Simulation summary

r2SCAN-D4//ωB97X-D3(BJ) predicts that the gas-phase dissociative ionization e⁻ + TaF4(OSiMe3) → TaF3(OSiMe3)⁺ + F + 2 e⁻ (remark: not checked against measurements) has a thermodynamic threshold energy at 0 K of 12.41 eV.
PBE0-D3(BJ)/SMD//B3LYP-D4 predicts that the aqueous-phase oxidation of Si(OH)₃-SnH₃ (a model cluster for SiGeSn) with H₂O₂ at the Si-Sn bond (3 further explicit waters, etchant at 1 mol/L, multistep oxidation) (remark: this method missed its lab check; the change with temperature is unreliable) has a log10 k (Eyring, per bond, k in s⁻¹, 80 °C, 1 M etchant) of 1.8.
transition-state theory on RPBE//r2SCAN+rVV10 gives the reaction H* + H* → H2(g) (recombinative desorption) at facing atoms of two dimer rows (Si-H and Si-H) on H-covered Si(001)-2×1 (2.36 nm² cell) (remark: r2SCAN+rVV10 missed its lab check on barriers) a log10 k (k in s⁻¹) at 400 °C of -3.8, a log10 k (k in s⁻¹) at 600 °C of 0.2, a log10 k (k in s⁻¹) at 800 °C of 2.7 and a log10 k (k in s⁻¹) at 1000 °C of 4.4.
PBEsol (partly with r2SCAN force constants) + Boltzmann transport (3- and 4-phonon and isotope scattering) gives wurtzite GaN [P6₃mc] (averaged over directions) (remark: only informally compared with measurements) a lattice thermal conductivity κL at 200 K of 376 W/(m K), a lattice thermal conductivity κL at room temperature of 224 W/(m K), a lattice thermal conductivity κL at 400 K of 159 W/(m K) and a lattice thermal conductivity κL at 600 K of 98.0 W/(m K). When it is measured, the thermal conductivity is 2.3 W/(cm K), or 230 W/(m K) (wurtzite).
DFT-PBEsol predicts that a (2 2 3)-oriented Pb surface [Fm-3m] (unreconstructed, vicinal to (111)) (remark: not checked against measurements) has an electron work function of 3.83 eV. In the lab, Pb (Fm-3m) shows a work function of 4.14 eV (photoelectric).
DFT-r2SCAN predicts that the F–N complex (FS–NS) in molybdenite (MoS₂) [P6₃/mmc] (2H polytype, at the measured lattice, charge 0) (remark: such values missed their lab check, which had only other elements) has an initial-state Mo 3d BE shift vs. the perfect crystal (avg. of 3 atoms, 1.8 Å from defect center) of 0.35 eV, an initial-state S 2p BE shift vs. the perfect crystal (avg. of 6 atoms, 3.4 Å from defect center) of 0.02 eV and an initial-state S 2p BE shift vs. the perfect crystal (avg. of 6 atoms, 3.6 Å from defect center) of 0.07 eV.
HSE06 (partly with r2SCAN force constants) + T-matrix and Boltzmann transport predicts that an interstitial H atom (Hᵢ) in wurtzite BeO [P6₃mc] (charge +1, no free-carrier scattering, averaged over directions) (remark: the same calculation in r2SCAN missed its lab check on dopants that give free carriers; the defect's scattering is probably a little low; rough, as an atom is too loosely held to be harmonic) has a lattice thermal conductivity at room temperature for a defect concentration of 1 × 10¹⁷ cm⁻³ of 382 W/(m K), a κL at room temperature with 1 × 10¹⁸ defects/cm³ of 375 W/(m K), a κph (T = 300 K, n_def = 1 × 10¹⁹ cm⁻³) of 328 W/(m K), a lattice thermal conductivity at room temperature for a defect concentration of 1 × 10²⁰ cm⁻³ of 178 W/(m K) and a phononic thermal conductivity at room temperature with 1 × 10²¹ defects per cubic centimetre of 57.5 W/(m K).
DFT-r2SCAN gives a W-for-Ge substitution (WGe) in ordered Ge₀.₂₅Si₀.₇₅ [P-4m2] (an ordered alloy) (remark: may be far off, from a poor partition) a Bader charge of the W atom in charge state 0 of 0.20 e and a Bader charge of the W atom in charge state -1 of 0.13 e.
harmonic transition-state theory on r2SCAN+rVV10//rev-vdW-DF2 predicts that the CH(a) → C(a) + H(a) step on a Mo₃Si(110) slab with Si termination (remark: the same calculation in rev-vdW-DF2 missed its lab check on barriers) has a log10(kf/s⁻¹) at 200 °C of -0.8, a log10(kf/s⁻¹) at 300 °C of 1.7, a log10(kf/s⁻¹) at 400 °C of 3.4 and a log10 of the backward rate constant in site⁻¹ s⁻¹ at 300 °C and unit coverages of 10.5.
r2SCAN+rVV10 gives HfO₂, tetragonal, S.G. P42/nmc, 6.25% of cation sites occupied by Ti (clamped to the polar phase's (111) plane at +1% biaxial strain, in its own lowest orientation, one quasi-random Hf30Ti2O64 cell) (remark: the tetragonal cell is distorted, and is tetragonal only on average) a unit-cell volume per cation site of 32.99 Å³ and a σin-plane, mean (+ tensile, − compressive) of -1.2 GPa.
RPBE + dilute-defect thermodynamics predicts that Al substituting for La in an off-center position in Al₂La [Fd-3m] (remark: not checked against measurements) has an effective energy of formation of the defect at low temperature, stoichiometric crystal of 1.62 eV.
HISS predicts that a V_O complex with 2 N replacing 2 neighboring O, near the a-Al₂O₃/a-InGaZn₄O₇ interface (0.1 Å into the amorphous Al2O3 from interface 1) (remark: one site in one model; shallow levels aren't counted; the defect moves or rebonds away from this site; includes a wider rearrangement of the stack) has a stable charge state at the a-InGaZn₄O₇ VBM of 4 e and an equilibrium charge state at EF = EC in a-InGaZn₄O₇ of 0.00 e.
r2SCAN+rVV10 predicts that the reaction Ru(tmm)(CO)3 → Ru(tmm)(CO)2* + CO (Ru(tmm)(CO)3 = tricarbonyl(trimethylenemethane)ruthenium) at a full inhibitor layer of (dimethylamino)trimethylsilane (bound by SiMe3(NMe2) + H* → SiC3H9* + C2H7N; 2.7 per nm²), less one molecule per cell, on amorphous MoO₃ with 4.1 OH/nm² (model of the native oxide on Mo) (1.46 nm² cell) (remark: not checked against measurements; a structure isn't fully relaxed; from a constrained structure, not a true saddle; one patch of a glass that a learned potential made) has an activation barrier from the adsorbed state of 1.95 eV.
ωB97M-V/SMD//B3LYP-D4 predicts that the aqueous cleavage of the Al-Sb bond of Al(OH)2(H2O)-SbH2 (a cluster model of AlSb) by water (3 further explicit waters, in pure water, hydrolysis) (remark: this method missed its lab check; the metal has fewer neighbors than in many solids, so may react far more easily than its film; the metal may hold too few waters; ωB97M-V's barriers on metals are below measured ones) has a gas-phase electronic contribution to ΔG‡ at 25 °C of 85.4 kJ mol⁻¹, an implicit-solvent correction to the activation free energy at 25 °C of -70.5 kJ mol⁻¹, a zero-point correction to the Gibbs free energy barrier at 25 °C of 0.0 kJ mol⁻¹, a thermal enthalpy term in the activation free energy at 25 °C of -3.3 kJ mol⁻¹ and a -TΔS term in the Gibbs free energy barrier at 25 °C of 8.0 kJ mol⁻¹.
DFT-r2SCAN gives an O atom (bonded to 1 In, 1 Ga and 1 Zn; 3.92 Å from the defect) at an O vacancy holding one H (charge +1; as H on metal; the missing O was bonded to 2 Ga and 1 Zn; nearest metals Zn at 2.2 Å, Ga at 2.2 Å, Ga at 2.4 Å, Zn at 2.8 Å and Ga at 3.2 Å) in InGaZnO₄ in the amorphous state (remark: not checked against measurements; a learned potential made the glass; without the cell's charged background, about 0.2 eV higher per unit of positive charge; with the core hole its sign may differ) an initial-state O 1s core-level binding energy shift relative to the O average in the defect-free film of -0.16 eV and a change in the atom's initial-state O 1s binding energy on introducing the defect of 0.22 eV.
r2SCAN on HSE06 geometries predicts that the B–Mg complex (BSi–MgSi) in alpha-quartz SiO₂ [P3₂21] (charge -2, spin 1/2, about C1 symmetry, nucleus: O with 1 B at 1.47 Å and 1 Mg at 2.00 Å, with the most spin) has an electric quadrupole interaction constant eQV_zz/h of O-17 of -14.3 MHz and a ∫(ρ↑ − ρ↓) dV over the atom's Voronoi cell of 0.853 electrons.
HSE06 on r2SCAN geometries gives the anti-phase boundary on the (110) plane in BN [F-43m] (after sliding sideways from the ideal structure, under 3% tensile strain along the plane's normal, counting the work against that constant stress, repeated every 30 Å) (remark: not checked against measurements) a computed decrease in band gap of 1.083 eV, a ΔEv relative to the perfect crystal of 1.051 eV, a CBM shift relative to the perfect crystal of -0.032 eV and a computed reference band gap, defect-free bulk of 5.443 eV.
one-shot HSE06 on r2SCAN+rVV10 orbitals and geometries gives a freestanding HfO₂ membrane with (-111) faces and 6 cation layers, derived from the monoclinic P21/c polymorph (bare, doped with 1 Mg for Hf and 1 O vacancy per 44 Å² cell, dopants in the outermost cation layer) (remark: not checked against measurements) a solution energy (taking up rock-salt MgO and giving off monoclinic HfO2) of 0.236 eV per Mg.
rev-vdW-DF2 gives the reaction Ru(CH2CHCHCH2)(PhEt)* + O* → Ru(CH2CHCHCH2)* + cyclo[C(CH2CH3)(O)CHCHCHCHCH]* on Ru(0001) (PhEt: ethylbenzene) (remark: this method puts whole depositions too far uphill) a reaction energy with each species adsorbed separately of 0.36 eV.
rev-vdW-DF2 gives Ni₅P₂ [P6₃cm] (remark: not checked against measurements; has imaginary modes) a harmonic formation enthalpy at 298 K relative to solid Ni and black P of -0.455 eV/atom.
DFT-HSE06 gives a vacancy of S beside a vacancy of S across the layer in free-standing monolayer 1T-SnS2 a most positive thermodynamically stable charge of 2 e and a lowest stable charge state of 0.00 e.
HSE06 ΔSCF on r2SCAN+rVV10 geometries gives a surface Hf atom (bonded to 5 O and N, and to Cl of the adsorbate; 1.2 Å below the adsorbate-free surface's top heavy atom) beside reacted SiMe3Cl (split into C3H9Si (on N) and Cl (on Hf)) on HfO₂(001) (monoclinic, aminated, 3.8 bridging NH₂ + 3.8 bridging OH per nm²) (coverage 0.95 per nm²) (remark: its lab check passed, but had no case like this; the surface is metastable, as it has a lower form; its calibration, in a metal, may not carry over; other products may be lower; less sure for a transition metal in a compound) a Hf 4f7/2 core ionization energy (relative to the vacuum level of the surface with no adsorbate, calibrated using one experimental peak) of 20.52 eV.
DFT (LDA) gives a bilayer of WSSe (S-W-Se from the bottom) on MoSSe (S-Mo-Se from the bottom) in AbA BaB stacking (sites lettered from the bottom, anions in capitals, strained to a common lattice) (remark: not checked against measurements) an absolute VBM position (referenced to the vacuum above) of -4.698 eV and a conduction band edge Ec relative to the vacuum level on the upper side of -3.635 eV.
rev-vdW-DF2 predicts that the reaction AlH(iPr-amd)* → AlH* + iPr-amd* on Co(0001) (iPr-amd: N,N'-diisopropylacetamidinate) has a dTS(Al-N), breaking bond of 2.72 angstrom, a magnitude of the TS imaginary frequency with the slab atoms held fixed of 74 cm-1, a q_ads(TS), net Bader charge of 0.26 e and a ΔZPE‡ (forward) of -0.01 eV.
rev-vdW-DF2//r2SCAN+rVV10 predicts that the etch reaction CuCl2(s) + N2H4(g) → CuCl2(N2H4)(g) of bulk solid phase of CuCl₂ [C2/m] (remark: only r2SCAN+rVV10 has a lab check's verdict) has a total reaction energy per atom removed of 0.30 eV.
DFT-PBEsol gives tetragonal (P42/nmc) ZrO2 with Sn on 3.12% of the cation sites (stress-free, one quasi-random Zr31SnO64 cell) (remark: not checked against measurements) a shortest edge length of the pseudo-cubic unit cell of 5.070 angstrom, a bpc (apc ≤ bpc ≤ cpc) of 5.070 angstrom and a max(apc, bpc, cpc) of 5.184 angstrom.
transition-state theory on rev-vdW-DF2//r2SCAN+rVV10 gives the etch step (*NH)2(*O)SiF + HF(g) + H2O(g) → (*NH)(*O)SiF2 + *NH2 + H2O(g) (HF breaking the Si-N back bond, with H2O as the proton's relay) on NH₂/OH/NH-terminated a-Si₂N₂O (1.7, 3.4 and 3.4 groups/nm², respectively) (at the Si that starts bonded to F at 1.59, O at 1.64, N at 1.69 and N at 1.71 Å, whose 1.71 Å bond breaks, 1.18 nm² cell) (remark: r2SCAN+rVV10 missed its lab check on barriers; its edge-sharing tetrahedra may be unusually reactive; one patch of a glass that a learned potential made; one site of one small amorphous model; the surface is metastable, as it has a lower form) a log₁₀[k(25 °C)/s⁻¹] for reaction from the adsorbed complex of -0.6, a log₁₀[k(250 °C)/s⁻¹] for reaction from the adsorbed complex of 4.5 and a log₁₀[k(600 °C)/s⁻¹] for reaction from the adsorbed complex of 7.1.
DFT-r2SCAN gives wurtzite Al0.67Sc0.33N with B on 16.7% of the cation sites ((0001) film at 0% biaxial strain, one quasi-random Al24Sc16B8N48 cell) (remark: the same calculation in r2SCAN+rVV10 missed its lab check) an in-plane optical dielectric constant (perpendicular to c) of 5.28 and an electronic dielectric constant along [0001] of 5.37.
DFT-PBEsol gives Be/O co-substituted wurtzite AlN (8.33% of cation sites Be, 8.33% of anion sites O) (stress-free, one quasi-random Al44Be4N44O4 cell, single domain) (remark: not checked against measurements) a piezoelectric modulus e33 of 1.71 C m⁻², a piezoelectric modulus e31 of -0.36 C m⁻², a piezoelectric modulus e15 of -0.25 C m⁻² and an effective piezoelectric stress coefficient e31,f of a clamped film of -0.83 C m⁻².
r2SCAN+rVV10 predicts that Cu(110) under 3% of biaxial tension has an electron work function of 4.50 eV.
PBEsol on HSE06 geometries predicts that the mean line of the regular Hf atoms inside the amorphous HfO2 in a stack of HfO₂/Si(001) stack (remark: one small model of the interface; the frozen core made Hf's shifts 21% too large in test molecules) has a standard deviation of the initial-state Hf 4f core-level shift across atoms of 0.25 eV.
RPBE//r2SCAN+rVV10 gives the reaction H(g) + Cl* → HCl(g) (abstraction by a radical) at a surface C atom on otherwise hydrogen-covered 4H-SiC(000-1) (a neighbouring C bears H, 0.98 nm² cell) (remark: r2SCAN+rVV10 missed its lab check on barriers) an activation energy from the adsorbed state of 0.08 eV, a ΔE‡ measured from the infinitely separated reactants of 0.12 eV, an Eb,rev referenced to the adsorbed products of 1.32 eV and an overall activation energy, largest rise from any state to a later one, with desorption included of 0.12 eV.